Simulation summary

HSE06 hybrid DFT predicts that monoclinic Nb2Ta2Hf4SiGe3 in #5 has a formation energy of -0.7 eV per atom.